Computed values

[r²SCAN, against HSE06's band edges] ZrSn2O6 (space group P-31m), O vacancy: O vacancy's donor level below the conduction-band bottom = 2.36 eV, defect's deepest level, from the nearer band edge = 2.36 eV, defect's acceptor level, above the valence-band top = 4.57 eV
[r²SCAN, against HSE06's band edges] PrAlO3 (space group R-3c), oxygen monovacancy (remark: 4f levels left out): O vacancy's donor level below the conduction-band bottom = 1.45 eV, defect's deepest level, from the nearer band edge = 1.93 eV
[r²SCAN, against HSE06's band edges] Li2ZrO3 (space group C2/m), oxygen monovacancy: O vacancy's donor level below the conduction-band bottom = 1.15 eV, defect's deepest level, from the nearer band edge = 2.01 eV, defect's acceptor level, above the valence-band top = 5.32 eV
[r²SCAN, against HSE06's band edges] La5Nd3O12 (space group I212121), oxygen monovacancy (remark: 4f levels left out): O vacancy's donor level below the conduction-band bottom = 0.78 eV, defect's deepest level, from the nearer band edge = 1.90 eV
[r²SCAN, against HSE06's band edges] Bi7Ta3O18 (space group P1), oxygen monovacancy: O vacancy's donor level below the conduction-band bottom = 1.19 eV, defect's deepest level, from the nearer band edge = 1.19 eV
[r²SCAN, against HSE06's band edges] CaFe2O4-type CaGa2O4, oxygen monovacancy: O vacancy's donor level below the conduction-band bottom = 1.56 eV, defect's deepest level, from the nearer band edge = 1.56 eV
[r²SCAN, against HSE06's band edges] Hf3SnO8 (space group C2/c), oxygen monovacancy: O vacancy's donor level below the conduction-band bottom = 2.97 eV, defect's deepest level, from the nearer band edge = 2.85 eV
[r²SCAN, against HSE06's band edges] BaSrZr2O6 (space group Pmc21), oxygen monovacancy: O vacancy's donor level below the conduction-band bottom = 0.57 eV, defect's deepest level, from the nearer band edge = 1.28 eV